[r2SCAN+rVV10] (101) face of α-cristobalite (SiO2) bearing 4.9 single silanols (≡Si–OH) per square nanometre, reaction Y-O-H* + InMe3 → Y-O-InMe2* + CH4 (next cycle's ligand exchange; following O-H* + YCp3 → O-Y(C5H5)2* + CpH and then O-Y(C5H5)2* + H2O → O-Y(C5H5)(OH)* + CpH and then O-Y(C5H5)(OH)* + H2O → O-Y(OH)2* + CpH; the grafted Y is bonded to three O and one OH of the surface), 1.63 nm² cell (remark: this method missed its lab check on barriers; a surface group had already gained or lost an atom, unlike in the equation; the reference surface relaxed to a lower form; the starting fragment isn't quite the equation's): activation barrier (from the adsorbed state) = 1.22 eV, transition-state energy (relative to the separated reactants) = -0.11 eV, reverse barrier (from the adsorbed products) = 1.15 eV